Calculated properties

Sb substitutional at the S site of freestanding single-layer 1T-HfS2 by DFT-HSE06 (remark: a further charge may be stable) -> highest stable charge 2 e, lowest stable charge -1 e
the gas-phase reaction [Mg(NHMe)2]2 → 2 Mg(NHMe)2 by a collision-limit estimate on r2SCAN-D4//PBE0-D3(BJ) (remark: not checked against measurements) -> log10 of an upper bound on the high-pressure rate constant in s⁻¹ (200 °C) -8.8, log10 of an upper bound on the high-pressure rate constant in s⁻¹ (300 °C) -3.8, log10 of an upper bound on the high-pressure rate constant in s⁻¹ (400 °C) -0.4
Al-terminated θ-CuAl2(110) with 8.0 N atoms per nm², deposited at random and annealed, mean of 2 samples, cut with its top layer 1.35 Å above the next (Al) layer, termination variant 1, 163 Å² surface cell by DFT-r2SCAN -> mean Al-N bond length between added atoms and the substrate 1.89 Å, mean Cu-N bond length between added atoms and the substrate 2.20 Å
tetragonal pentamolybdenum trisilicide (Mo5Si3) [I4/mcm, #140], Mo self-interstitial by DFT-r2SCAN (remark: this method missed its lab check on diffusion in compounds; its lowest form is Mo on Si's site plus Si interstitial) -> migration barrier (in the basal plane) 1.29 eV, activation energy of diffusion, formation plus migration (in the basal plane, stoichiometric crystal at 300 °C) 6.88 eV, saddle-point energy relative to the unreconstructed defect (in the basal plane) 0.72 eV, migration barrier (along c) 1.48 eV, activation energy of diffusion, formation plus migration (along c, stoichiometric crystal at 300 °C) 7.08 eV, migration barrier counted from the lowest metastable state on its path (along c) 0.91 eV
silicon-assisted abstraction MoO2Cl2* + Si* → MoO2Cl* + SiCl* on Mo(110) precovered with 16.9 Si per nm², in-plane cell area 1.12 nm² by RPBE//rev-vdW-DF2 (remark: the surface itself rearranges; the layer rearranges into a higher form than its reference, and a lower one may exist; a ligand has nearly left the adsorbed molecule) -> activation barrier from the separately adsorbed reactants 0.68 eV
a-Si:H with 10 at.% H (H12Si108 model), one NO molecule, at the minimum-energy site of one simulation cell, centre 2.74 Å from the closest atom of the guest-free glass, closest contact O···H = 2.59 Å by r2SCAN+rVV10 (remark: not checked against measurements; a learned potential made the glass; the search can miss sites where the gas takes an electron or reacts; for the intact gas, which may also react with the glass) -> solution energy (from the free gas, negative if bound) -0.44 eV, zero-point correction to the solution energy 0.02 eV
dried non-crystalline SiO2 featuring exposed, strained Si sites and free OH groups at an areal density of 1.4 nm⁻², reaction O-H* + PH3 → O-PH2* + H2, A = 1.45 nm² per cell by r2SCAN+rVV10 (remark: one patch of a glass that a learned potential made; other bonds change too; the slab has a lower form) -> H-H distance at the transition state (a bond that the reaction forms) 1.01 Å, P-O distance at the transition state (a bond that the reaction forms) 2.04 Å, O-H distance at the transition state (a bond that the reaction breaks) 1.20 Å, P-H distance at the transition state (a bond that the reaction breaks) 1.76 Å, lower bound on the transition state's imaginary frequency 1491 cm-1
cubic elemental ruthenium (Ru) [Fm-3m, #225], gallium replacing ruthenium at the intrinsic stacking fault on the (111) plane by r2SCAN (VASP) -> Bader charge of Ga (on the site nearest the fault plane) 0.4 e, shortest Ga-Ru distance (on the site nearest the fault plane) 2.681 Å, displacement of Ga off its site (on the site nearest the fault plane) 0.07 Å, Bader charge of Ga (far from the fault) 0.4 e, shortest Ga-Ru distance (far from the fault) 2.719 Å, displacement of Ga off its site (far from the fault) 0.00 Å
cubic nickel disilicide (NiSi2) [Fm-3m, #225], carbon atoms randomly occupying silicon lattice sites, 18% of Si sites, equivalent to 12.1 per 100 total lattice sites by DFT-PBEsol (remark: the lattice partly rebuilt itself on relaxing; a cell changed shape, which a film might not allow; not fully relaxed) -> density 4.89 g/cm³, volume change from the perfect crystal with as many sites (uncertain by 0.5 points or more) -5.5 %
zinc-blende gallium monoarsenide, Si–Si defect pair (Si_Ga–Si_As), charge 0, C3v symmetry, local vibrational mode: the 3rd highest of 4, 2-fold degenerate by RPBE at r2SCAN's lattice -> harmonic wavenumber (64-site cell, one k-point) 361 cm-1
Si–O scission by H3PO4(aq) in the Si(OH)3-OAs(OH)2 cluster representing As-doped oxide, 3 additional explicit water molecules, 1 M etchant, associative mechanism by r2SCAN-D4/SMD//B3LYP-D4 (remark: this method missed its lab check) -> Gibbs energy of the reactant complex relative to the separated reactants (25 °C) 2.3 kJ/mol, Gibbs energy of the first transition state relative to the separated reactants (Si-O forms, 25 °C) 52.5 kJ/mol, Gibbs energy of the first intermediate relative to the separated reactants (adduct, 25 °C) 42.1 kJ/mol, Gibbs energy of the second intermediate relative to the separated reactants (adduct, 25 °C) 50.3 kJ/mol, Gibbs energy of the third transition state relative to the separated reactants (Si-O breaks, 25 °C) 57.5 kJ/mol, Gibbs energy of the product complex relative to the separated reactants (25 °C) 1.7 kJ/mol
tetragonal vanadium trialuminide (Al3V) [I4/mmm, #139], Al-rich by 0.2 at.%, D0_22 phase by RPBE + dilute-defect thermodynamics (remark: the same calculation in r2SCAN missed its lab check on diffusion in compounds) -> effective activation energy at 300 °C of diffusion by the Al vacancy, formation plus migration (along c) 3.10 eV